Relaxed structures from a DFT study of a Si dangling bond (backed by two Si and one Ge, a model of the Pb1 centre) near the interface of SiO2 on Si0.75Ge0.25(001) strained to Si

They can include metastable forms and reference structures, such as a clean host or a free molecule. Learned potentials proposed many of the starting structures, and made any amorphous part.

A reaction's end (FGe20H5O69Si113, charge +1, net moment 1 μB), relaxed in HSE06:
208
Lattice="10.8886 0 0 0 10.8886 0 0.5327 0.1803 30.2467" pbc="T T T"
O 2.827 8.194 0.178
O 8.334 2.711 0.277
Si 4.418 4.126 0.621
Si 1.669 7.098 0.595
Si 3.949 9.317 0.631
Si 1.287 1.27 0.699
Si 9.155 9.108 0.742
Si 7.256 1.564 0.76
Si 9.452 3.78 0.844
Si 7.466 7.376 0.77
Si 2.833 5.421 1.854
Si 5.593 8.202 1.949
Si 2.826 0.032 1.974
Si 5.683 2.769 2.05
Si 8.326 5.524 1.982
Si 0.102 8.202 1.97
Si 8.301 10.849 2.1
Si 0.067 2.605 2.176
Si 4.216 1.404 3.314
Si 1.515 4.072 3.31
Si 4.212 6.781 3.257
Si 1.476 9.549 3.338
Si 7 4.147 3.39
Si 9.707 6.808 3.374
Si 6.862 9.551 3.404
Si 9.622 1.284 3.509
Si 2.883 2.759 4.712
Ge 5.539 5.45 4.748
Si 2.877 8.172 4.662
Si 8.304 8.188 4.714
Si 8.315 2.758 4.782
Ge 0.151 5.41 4.758
Ge 0.13 10.818 4.842
Ge 5.512 10.915 4.785
Ge 1.524 1.394 6.143
Si 4.196 4.079 6.149
Ge 1.54 6.831 6.127
Ge 6.95 6.841 6.142
Si 4.161 9.504 6.134
Ge 6.934 1.409 6.169
Si 9.668 4.062 6.171
Si 9.614 9.479 6.187
Si 2.874 5.444 7.546
Si 8.31 5.43 7.526
Si 5.545 8.197 7.532
Si 11.009 8.153 7.535
Si 2.852 10.872 7.538
Si 8.295 10.886 7.55
Si 11.017 2.725 7.559
Si 5.551 2.76 7.553
Si 4.189 1.385 8.867
Si 9.639 1.372 8.909
Si 1.517 4.066 8.886
Si 6.952 4.085 8.895
Si 4.205 6.832 8.903
Si 9.652 6.796 8.878
Si 1.481 9.513 8.882
Si 6.918 9.536 8.89
Si 8.293 8.166 10.225
Si 2.883 2.74 10.275
Si 8.3 2.747 10.294
Ge 5.572 5.442 10.294
Ge 11.005 5.403 10.271
Si 2.849 8.197 10.279
Ge 5.53 10.913 10.277
Ge 10.995 10.86 10.296
Si 9.594 9.477 11.645
Ge 1.532 1.37 11.674
Ge 6.897 1.421 11.707
Si 4.216 4.07 11.692
Si 9.65 4.068 11.699
Ge 1.514 6.786 11.672
Ge 6.973 6.836 11.696
Si 4.162 9.567 11.676
Si 11.034 2.722 13.042
Si 10.927 8.095 13.002
Si 5.549 8.239 13.001
Si 8.232 10.83 13.002
Si 2.909 5.43 13.079
Si 8.327 5.432 13.098
Si 2.854 10.899 13.131
Si 5.538 2.788 13.162
Si 9.616 1.306 14.264
Si 1.413 9.42 14.297
Si 1.541 4.05 14.405
Si 4.262 6.889 14.375
Si 6.873 9.532 14.425
Si 4.185 1.416 14.54
Si 6.963 4.149 14.506
Si 9.63 6.805 14.495
Si 10.897 10.737 15.576
Si 8.362 2.668 15.705
Si 2.798 8.163 15.697
Ge 11.072 5.413 15.812
Si 8.253 8.222 15.802
Si 3.031 2.97 15.917
Ge 5.765 5.757 15.856
Ge 5.569 10.918 15.901
O 1.127 0.796 16.306
Si 10.136 3.558 16.945
Si 7.285 1.173 17.147
Si 4.187 4.603 17.071
Si 1.799 6.58 17.113
Si 3.949 9.614 17.093
Si 9.403 9.765 17.08
Si 0.866 1.939 17.42
O 2.359 2.577 17.412
Ge 6.934 7.194 17.509
O 3.001 5.6 17.625
O 8.361 10.919 17.621
H 3.022 10.538 17.795
O 4.968 3.948 18.329
O 6.785 2.032 18.432
O 1.083 7.23 18.412
O 9.997 8.99 18.389
F 9.827 3.883 18.489
Si 5.33 8.579 18.619
O 0.333 1.226 18.761
Si 6.28 3.418 19.1
O 7.464 4.52 19.113
O 9.567 6.47 19.179
Si 10.623 7.703 19.159
Si 8.006 6.032 19.385
O 5.915 9.877 19.446
O 4.757 7.548 19.761
Si 10.924 1.269 20.35
O 5.817 3.122 20.598
O 11.051 8.181 20.637
O 9.336 1.202 20.711
O 0.671 2.634 20.888
O 4.641 0.802 21.021
O 7.76 6.314 20.973
Si 5.638 10.428 20.952
O 0.706 10.811 20.967
O 3.246 2.981 21.26
Si 4.574 7.685 21.372
Si 4.702 2.355 21.471
O 7.045 10.91 21.545
O 1.595 4.992 21.637
Si 10.938 9.473 21.602
O 3.053 7.282 21.724
Si 8.597 0.276 21.828
Si 1.77 3.372 21.797
O 4.944 9.213 21.775
O 9.359 9.739 21.849
O 5.542 6.695 22.19
Si 7.029 6.117 22.41
Si 2.335 6.097 22.554
O 6.981 4.564 22.876
O 5.213 2.535 22.996
O 0.783 9.187 23
O 8.727 0.978 23.267
O 1.49 2.852 23.296
O 3.474 5.273 23.353
O 7.728 6.967 23.598
O 1.346 6.724 23.657
Si 6.2 3.508 23.833
H 1.939 3.259 24.04
Si 0.669 8.091 24.175
O 10.029 7.772 24.496
Si 8.09 1.221 24.72
O 7.203 2.571 24.679
O 5.328 4.358 24.899
Si 3.919 5.131 24.885
Si 8.595 7.236 24.934
O 7.194 10.816 25.154
O 2.74 4.229 25.548
O 1.37 8.653 25.499
O 4.057 6.579 25.569
O 9.323 1.457 25.739
O 8.744 5.838 25.754
O 7.956 8.379 25.897
O 5.443 8.84 25.958
Si 6.887 9.569 26.146
H 2.834 10.629 26.101
O 0.762 2.698 26.396
Si 4.545 7.674 26.653
Si 2.149 9.458 26.657
Si 2.035 3.581 26.843
Si 10.156 2.248 26.861
O 9.364 3.624 27.218
Si 8.978 5.203 27.22
O 3.249 8.417 27.281
O 3.124 2.641 27.574
O 5.306 4.164 27.663
O 6.922 10.197 27.651
O 1.626 4.784 27.831
O 5.396 6.848 27.771
O 1.094 9.966 27.782
O 10.184 6.038 27.941
O 5.369 1.463 27.997
O 10.344 1.195 28.091
O 7.61 5.383 28.058
Si 4.571 2.841 28.25
Si 6.029 5.464 28.325
Si 6.16 0.246 28.72
Si 0.582 5.541 28.79
Si 11.021 10.78 28.785
O 9.92 9.759 29.419
O 1.391 6.737 29.522
H 7.718 7.313 29.586
O 5.12 10.21 29.556
O 7.227 0.944 29.709
O 4.407 3.149 29.838
O 10.921 4.483 29.874
O 5.779 5.38 29.936
H 2.375 2.393 29.977
O 0.949 0.358 30.1

A reaction's end (FGe20H5O69Si113, charge +1, net moment 1 μB), relaxed in HSE06:
208
Lattice="10.8886 0 0 0 10.8886 0 0.5327 0.1803 30.2467" pbc="T T T"
O 2.825 8.196 0.176
O 8.328 2.716 0.272
Si 4.415 4.126 0.638
Si 1.668 7.101 0.605
Si 3.946 9.318 0.639
Si 1.29 1.275 0.716
Si 7.254 1.568 0.77
Si 9.445 3.783 0.848
Si 7.464 7.382 0.776
Si 9.155 9.109 0.753
Si 2.825 5.422 1.853
Si 5.589 8.204 1.95
Si 2.827 0.034 1.976
Si 8.323 5.527 1.979
Si 0.101 8.202 1.969
Si 5.683 2.77 2.053
Si 8.296 10.851 2.097
Si 0.055 2.608 2.178
Si 4.212 1.407 3.32
Si 1.506 4.073 3.314
Si 4.208 6.78 3.262
Si 1.472 9.551 3.343
Si 6.998 4.151 3.396
Si 9.701 6.811 3.376
Si 6.856 9.554 3.407
Si 9.615 1.28 3.516
Si 2.87 8.174 4.649
Si 2.876 2.763 4.704
Ge 5.531 5.446 4.74
Si 8.297 8.191 4.704
Si 8.309 2.757 4.77
Ge 0.138 5.411 4.752
Ge 0.122 10.818 4.835
Ge 5.503 10.913 4.779
Ge 1.516 1.397 6.14
Ge 1.532 6.836 6.119
Ge 6.94 6.843 6.136
Si 4.149 9.504 6.131
Ge 6.924 1.413 6.163
Si 4.185 4.081 6.151
Si 9.652 4.061 6.168
Si 9.605 9.478 6.185
Si 11.006 2.728 7.538
Si 5.539 2.757 7.538
Si 2.86 5.449 7.529
Si 8.289 5.425 7.51
Si 5.534 8.197 7.513
Si 10.996 8.15 7.519
Si 2.838 10.873 7.521
Si 8.282 10.888 7.53
Si 4.176 1.383 8.857
Si 9.621 1.381 8.89
Si 1.502 4.07 8.873
Si 6.927 4.086 8.893
Si 4.189 6.84 8.892
Si 9.642 6.782 8.861
Si 1.469 9.512 8.87
Si 6.907 9.535 8.875
Si 2.865 2.742 10.246
Si 8.28 8.15 10.186
Si 8.289 2.753 10.273
Ge 5.535 5.442 10.279
Ge 10.992 5.397 10.256
Si 2.837 8.202 10.263
Ge 5.516 10.909 10.251
Ge 10.973 10.862 10.257
Ge 1.51 1.372 11.639
Si 9.583 9.464 11.597
Ge 6.882 1.423 11.678
Si 4.166 4.077 11.69
Si 9.636 4.069 11.693
Ge 1.492 6.792 11.662
Ge 6.956 6.832 11.667
Si 4.151 9.571 11.665
Si 8.204 10.791 12.933
Si 11.006 2.696 13.023
Si 10.92 8.119 12.977
Si 5.529 8.224 12.971
Si 5.513 2.794 13.115
Si 2.86 5.441 13.096
Si 8.312 5.442 13.074
Si 2.827 10.907 13.094
Si 9.623 1.205 14.202
Si 1.417 9.424 14.292
Si 1.483 4.017 14.448
Si 4.26 6.884 14.378
Si 6.869 9.523 14.387
Si 4.145 1.45 14.489
Si 6.927 4.16 14.46
Si 9.583 6.864 14.463
Si 8.355 2.628 15.536
Si 10.915 10.72 15.596
Si 2.831 8.2 15.689
Ge 11.062 5.577 15.829
Si 8.235 8.273 15.816
Ge 5.512 10.903 15.767
Si 3.051 2.993 15.921
Ge 5.784 5.766 15.855
O 1.131 0.81 16.316
Si 10.285 3.515 16.496
Si 4.2 4.637 17.075
Si 1.847 6.65 17.124
Si 3.977 9.654 17.093
Si 9.417 9.78 17.116
Si 0.928 1.943 17.445
O 2.404 2.589 17.429
Ge 6.945 7.203 17.518
Si 8.005 1.643 17.603
O 3.002 5.623 17.618
O 8.437 10.979 17.712
H 3.047 10.576 17.791
O 6.671 2.072 18.393
F 9.126 2.509 18.41
O 4.951 4.049 18.384
O 1.108 7.258 18.426
O 9.966 8.941 18.407
Si 5.344 8.596 18.623
O 0.436 1.238 18.793
Si 6.253 3.472 19.124
O 7.516 4.5 19.094
O 9.617 6.384 19.155
Si 10.627 7.667 19.173
Si 8.031 6.026 19.383
O 5.946 9.874 19.46
O 4.739 7.568 19.75
Si 10.975 1.234 20.382
O 5.822 3.161 20.622
O 9.384 1.146 20.729
O 11.031 8.135 20.656
O 0.686 2.607 20.938
O 4.691 0.811 21.028
O 7.793 6.304 20.968
Si 5.667 10.422 20.966
O 0.742 10.757 20.963
O 3.26 2.958 21.285
Si 4.58 7.686 21.369
Si 4.726 2.358 21.499
Si 10.963 9.432 21.625
O 7.083 10.884 21.555
O 1.615 4.974 21.66
O 3.066 7.268 21.733
Si 1.792 3.357 21.839
O 4.951 9.213 21.778
Si 8.63 0.246 21.863
O 9.39 9.711 21.896
O 5.567 6.694 22.157
Si 7.051 6.12 22.411
Si 2.36 6.081 22.577
O 7 4.569 22.879
O 5.245 2.536 23.015
O 0.827 9.149 23.008
O 8.749 0.977 23.283
O 1.52 2.841 23.337
O 3.509 5.263 23.362
O 7.743 6.978 23.592
O 1.373 6.7 23.683
Si 6.229 3.516 23.852
H 1.956 3.253 24.087
Si 0.691 8.067 24.199
O 10.045 7.754 24.491
Si 8.11 1.221 24.741
O 7.238 2.58 24.687
O 5.356 4.365 24.913
Si 3.94 5.128 24.905
Si 8.606 7.237 24.94
O 7.202 10.821 25.158
O 1.378 8.639 25.52
O 2.758 4.224 25.556
O 4.069 6.582 25.574
O 9.346 1.448 25.751
O 8.738 5.838 25.757
O 7.974 8.392 25.891
O 5.459 8.835 25.959
H 2.837 10.623 26.1
Si 6.897 9.573 26.156
O 0.773 2.706 26.399
Si 4.559 7.675 26.664
Si 2.158 9.457 26.674
Si 10.171 2.249 26.876
Si 2.045 3.584 26.858
O 9.368 3.623 27.212
Si 8.981 5.201 27.226
O 3.265 8.42 27.289
O 3.129 2.64 27.584
O 5.307 4.164 27.668
O 6.927 10.201 27.655
O 1.632 4.793 27.833
O 5.41 6.846 27.775
O 1.101 9.968 27.789
O 10.191 6.038 27.933
O 5.371 1.461 27.996
O 10.361 1.2 28.102
O 7.614 5.376 28.063
Si 4.577 2.839 28.264
Si 6.034 5.46 28.34
Si 6.16 0.246 28.731
Si 0.584 5.544 28.798
Si 11.029 10.78 28.802
O 9.925 9.761 29.425
O 1.388 6.741 29.525
H 7.715 7.322 29.59
O 5.119 10.207 29.557
O 7.226 0.948 29.713
O 4.413 3.146 29.847
O 10.915 4.481 29.869
O 5.779 5.378 29.945
H 2.374 2.401 29.992
O 0.963 0.358 30.108
